{"formula": "Si3Ge (P-4m2) with Al on 1.04% of the Si sites (3.8×10²⁰ cm⁻³)", "case": "ordered alloy, periodic array of neutral dopants, site beside 2 Si and 2 Ge, at the undoped r2SCAN lattice, a competing form, moved to the site beside 4 Si, site symmetry -42m", "xc": "DFT-r2SCAN", "remark": "not checked against measurements", "energy relative to the preferred form with site symmetry mm2 [eV]": 0.18, "interatomic distance from Al averaged over its first nearest neighbors (1NN) [Å]": 2.415, "displacement of the Al atom from its ideal lattice site [Å]": 0.00}
{"formula": "Si3Ge:Ga (P-4m2, 4.17% of Si sites, [Ga] = 1.5×10²¹ cm⁻³)", "case": "ordered alloy, periodic array of neutral dopants, site beside 2 Si and 2 Ge, at the undoped r2SCAN lattice, a competing form, moved to the site beside 4 Si, site symmetry -42m", "xc": "DFT-r2SCAN", "remark": "not checked against measurements", "energy relative to the preferred form with site symmetry mm2 [eV]": 0.11, "interatomic distance from Ga averaged over its first nearest neighbors (1NN) [Å]": 2.387, "displacement of the Ga atom from its ideal lattice site [Å]": 0.00}